Computed values

formula & symmetry & theory & density of states at the Fermi level [per eV per atom] \\
\hline
monoclinic InTi5S8 & C2/m & DFT (r2SCAN) & 0.41 \\
hexagonal Mo4GaGeC2 & P-6m2 & DFT (r2SCAN) & 0.51 \\